Simulation summary

crystal; space group; case; method; remark; substitution energy [eV]
Mg6ZnAl; P-6m2; germanium replacing aluminum, 1 of 6 replaced; optPBE-vdW; doubtful: it includes the strain energy of another functional's geometry; -0.3